Calculated properties

According to a collision-limit estimate on r²SCAN-D4//PBE0-D3(BJ), the gas-phase reaction [Al(SiH3)3]2 → 2 Al(SiH3)3 (remark: not checked against measurements) has a common logarithm of an upper bound on the high-pressure-limit rate constant in s⁻¹ at 200 °C of 7.2, a common logarithm of an upper bound on the high-pressure-limit rate constant in s⁻¹ at 300 °C of 9.7 and a common logarithm of an upper bound on the high-pressure-limit rate constant in s⁻¹ at 400 °C of 11.4.
According to r2SCAN meta-GGA, an O atom (bonded to 4 In; 3.21 Å from the defect) at interstitial H (charge -1; as H on metal; nearest metals Ga at 1.7 Å, Ga at 2.2 Å, In at 2.3 Å, In at 2.9 Å and Ga at 3.1 Å) in a-In-Ga-O (cation ratio In:Ga = 1:1) (remark: not checked against measurements; a learned potential made the glass; usually not the lowest form at this charge; includes a lasting rearrangement of the glass; without the cell's charged background, about 0.2 eV higher per unit of positive charge; with the core hole its sign may differ) has an O 1s XPS binding energy shift (initial-state approximation) referenced to the mean of all O sites in the defect-free film of 0.28 eV and an initial-state O 1s core-level shift (CLS) from the same atom's binding energy in the pristine structure of -0.07 eV.
At the r²SCAN+rVV10 level, the reaction Si-Si + HF → Si-F + H-Si of one molecule with one Si-Si bond in a-SiO_x with x = 1.5 (simulation cell: Si44O66) (at one 2.33 Å bond picked for a low transition state, with the attacked Si bonded to 2 O and 2 Si, and the leaving Si to 2 O and 2 Si at angles of 101°, 111° and 122° to the bond, at the transition state) (remark: the glass is a bond-switching model; the highest of 2 saddles) shows a Bader charge on Si at the site of attack of 1.91 e, a q_Bader(leaving Si) of 1.99 e, a partial charge (Bader) on the molecule's F of -0.76 e and a partial charge (Bader) on the transferred H of -0.48 e.
At the rev-vdW-DF2 level, MoO2Cl2 on Mo(110) (remark: this method missed its lab check on binding energies) shows an adsorption Gibbs free energy ΔG_ads(T, p) at T = 200 °C and p = 10 Pa, harmonic approximation of -3.59 eV, an adsorption Gibbs free energy ΔG_ads(T, p) at T = 300 °C and p = 10 Pa, harmonic approximation of -3.30 eV and an adsorption Gibbs free energy ΔG_ads(T, p) at T = 400 °C and p = 10 Pa, harmonic approximation of -3.02 eV.
According to ωB97M-V//ωB97X-D3(BJ), gaseous Hf(OEt)4 (name: tetraethoxohafnium) has an energy change on structural relaxation of the cation after vertical ionization of -0.59 eV.
At the r²SCAN+rVV10//rev-vdW-DF2 level, the reaction Mo((CH3)3CN)2(N(CH3)2)2(g) + 2 SiH4(g) → MoSi2(s) + 2 CH3C(CH2)CH3(g) + 2 CH3NCH2(g) + 6 H2(g) + N2(g) (remark: this method missed its lab check, putting depositions too far uphill) shows a reaction energy without zero-point or thermal corrections of 2.53 eV, a Gibbs free energy change at 200 °C for gaseous reactants and products each at 1 bar of -3.46 eV, a Gibbs free energy change at 300 °C for gaseous reactants and products each at 1 bar of -4.52 eV and a Gibbs free energy change at 400 °C for gaseous reactants and products each at 1 bar of -5.60 eV.
At the LC-ωPBE-D3(BJ)/SMD//B3LYP-D4 level, the aqueous reaction CH3COOH + Al(OH)2(OAl(OH)2(H2O))(H2O) → Al(OH)2(OC(O)(CH3))(H2O) + Al(OH)3(H2O) (non-ionized species at 1 mol·L⁻¹ in pure water, solvent not modeled explicitly) (remark: checked against only a few measurements) shows a ΔG_rxn at 25 °C of 30.0 kJ/mol.
At the ωB97M-V/C-PCM//B3LYP-D4 level, Si-Ge bond oxidation by H2O2 + HF in water (SiGe, cluster model SiH2(GeH3)-GeH3) (one-step oxidation mechanism, with 3 additional explicit waters, etchant as a preformed complex at 1 M) (remark: this method missed its lab check; the change with temperature is unreliable; ωB97M-V's barriers for Ge and SiGe are far above those from measured etch rates) shows a log10 of the reaction rate per bond in 1/s from the Eyring equation at 80 °C with the preassociated etchant complex at 1 M of -9.3.